First-principles data

Calculations on vanadium on a lattice site in cubic diamond (carbon) (overall spin moment 1 μB when the defect charge is 0, 2 μB when it is -1) with r²SCAN (remark: such energies were too low in their lab check) yield a vertical emission energy for radiative capture of an electron by the defect in charge state 0 of 1.80 eV, a vertical defect-to-conduction-band transition energy, initial charge -1 of 1.89 eV, a vertical PL energy, valence band hole captured by the defect at q = -1 of 2.47 eV and a Franck-Condon photoionization energy for hole release from charge 0 of 2.56 eV. Calculations on Al on Hf's site next to a vacancy of O in monoclinic HfO2 (space group P21/c) (on the O site with 3 Hf neighbours at a mean 2.08 Å, net spin 1 μB at charge +2 and 0 μB at charge +1, in a metastable form at charge +1) with DD-r2SCAN (remark: such values missed their lab check) yield a vertical emission energy for radiative capture of an electron by the defect in charge state +2 of 3.78 eV.